* SiHCl3 adsorbed on Si-terminated Mo3Si(110) precovered with 11.8 N per nm², 1.35 nm² cell: rev-vdW-DF2 (remark: the surface itself rearranges; the layer rearranges into a lower form than its reference; may include a further rebuilding of the surface) longest Cl-Si bond length within the adsorbate 2.06 Å, Si-H bond length within the adsorbate 1.48 Å
* SiHCl3/CoSi(100) (Co/Si termination, acac precoverage 2.6 × 10¹⁴ cm⁻²), 1.56 nm² cell, acac: acetylacetonate: rev-vdW-DF2 longest Cl-Si bond length within the adsorbate 2.06 Å, Si-H bond length within the adsorbate 1.47 Å